Computed values

Compound & Symmetry & Method & ΔH$_f$ [eV per atom] \\
\hline
intermetallic YMnAl & Imma & DFT (r2SCAN) & -0.38 \\